DFT results

Ge3C (space group P63mc), neutral Ge vacancy (next to 1 C), 32-atom cell, Ge-rich | PET-MAD-S 1.6 (machine-learned potential) | defect formation energy 0.76 eV
HfTa4C5 (space group C2/m), neutral Hf-on-Ta antisite (site 1 of 2), 30-atom cell, from the pure elements | r²SCAN+D3(BJ) (remark: doubtful: it includes the strain energy of another functional's geometry) | defect formation energy -0.85 eV
Mo4SeS3Te4, neutral Mo vacancy defect (Vac_Mo) (next to 3 S and 3 Te) in a sheet, 36-atom supercell | DFT (PBEsol) (remark: doubtful) | work function 5.41 eV
TiVWMoS8 (space group #25) | vdW-DF-cx (remark: doubtful: the average over energy may be far from the value at the Fermi level itself, and can even change the other way) | density of states within about 0.4 eV of the Fermi level 0.487 states/eV per atom
hcp Ru (space group #194), (0001) facet, 8.5 Å slab | DFT (PBEsol) | density of states within about 0.2 eV of the Fermi level 1.206 states/eV per atom
LaNiBN (space group #129), (001) facet, 22.1 Å slab | DFT-LDA | work function 2.53 eV
ZrSn2Se3S3, sheet | rSCAN (remark: doubtful: it includes the strain energy of another functional's geometry) | energy of formation -0.83 eV/atom
Ag6InSn (space group Pmm2), neutral Ag vacancy (site 4 of 4), 32-atom cell, from the pure elements | SevenNet-0 (machine-learned potential) | defect formation energy 0.41 eV